DFT results

crystal & space group & case & functional & remark & result \\
\hline
Ra2Si (110) & Fm-3m, No. 225 & 11.4 Å thick layer & PBEsol & - & density of states within about 0.2 eV of the Fermi energy 0.577 states/eV per atom \\
CaAu2AgAl2 (11-20) & P-3m1, No. 164 & 11.1 Å thick layer & r²SCAN+SOC & - & density of states within about 0.2 eV of the Fermi energy 0.391 states/eV per atom \\
HfAuZn4 (11-20) & P6/mmm, No. 191 & 6.4 Å thick layer & HSE06 & - & density of states within about 0.2 eV of the Fermi energy 0.343 states/eV per atom \\
V3Ir & Fm-3m, No. 225 & - & HISS+SOC & - & density of states within about 0.2 eV of the Fermi energy 0.257 states/eV per atom; Fermi-surface average of vF 3.053 10⁵ m/s \\
V2Pd5 & C2/c & (001) surface, 3.5 Å film & HSE06 & - & density of states within about 0.2 eV of the Fermi energy 0.342 states/eV per atom; spin polarisation in the vicinity of the Fermi level 33.41 %; largest local magnetic moment (spin contribution) 2.301 Bohr magnetons \\
PtInF6 & C2/m, No. 12 & sheet, 1L nanosheet & PBEsol & doubtful: the average over energy may be far from the value at the Fermi level itself, and can even change the other way & density of states within about 0.2 eV of the Fermi energy 0.642 states/eV per atom \\
IrGa2 (10-10) & P-62m, No. 189 & 12.3 Å thick layer & GAM & - & density of states within about 0.2 eV of the Fermi energy 0.471 states/eV per atom \\
V2Ni3 & Cmcm, No. 63 & - & PBEsol+SOC & - & density of states within about 0.2 eV of the Fermi energy 1.100 states/eV per atom; largest local magnetic moment (spin contribution) 0.464 Bohr magnetons; maximum absolute local orbital moment 0.011 Bohr magnetons \\
RuCoNi2 (11-20) & P-6m2, No. 187 & 7.6 Å thick layer & r²SCAN & - & density of states within about 0.2 eV of the Fermi energy 1.101 states/eV per atom; spin polarisation in the vicinity of the Fermi level -42.97 %; largest local magnetic moment (spin contribution) 2.177 Bohr magnetons \\
NiAgCu2 & R-3m & (11-20) surface, 3.9 Å film & HSE06 & - & density of states within about 0.2 eV of the Fermi energy 0.222 states/eV per atom; spin polarisation in the vicinity of the Fermi level -2.87 %; largest local magnetic moment (spin contribution) 0.996 Bohr magnetons \\
Nb5Pd4Au (110) & P4/mmm, No. 123 & 5.9 Å thick layer & PBEsol & - & density of states within about 0.2 eV of the Fermi energy 0.805 states/eV per atom \\
CrRh2 (001) & I4/mmm, No. 139 & 11.0 Å thick layer & MS-PBEl & - & density of states within about 0.2 eV of the Fermi energy 1.082 states/eV per atom \\
MnNiSn (10-10) & P6_3/mmc, No. 194 & 11.2 Å thick layer & r²SCAN & - & density of states within about 0.2 eV of the Fermi energy 0.572 states/eV per atom; spin polarisation in the vicinity of the Fermi level -31.65 %; largest local magnetic moment (spin contribution) 4.097 Bohr magnetons \\
vanadium (V) & Pm-3n, No. 223 & - & MS-PBEl & - & density of states within about 0.2 eV of the Fermi energy 1.275 states/eV per atom \\
U2Ru2Sn & P4/mbm & (100) surface, 3.7 Å film & r²SCAN & - & density of states within about 0.2 eV of the Fermi energy 2.456 states/eV per atom \\
TiIrAu (100) & C2/m, No. 12 & 13.1 Å thick layer & optB88-vdW & - & density of states within about 0.2 eV of the Fermi energy 0.889 states/eV per atom \\